First-principles data

At the DFT (r2SCAN) level, YTa2N4 (space group Cmcm) shows a highest Γ-point phonon frequency without LO–TO splitting of 742 cm⁻¹, a lowest optical phonon frequency of 70 cm⁻¹ and a root-mean-square vibrational frequency of 415 cm⁻¹.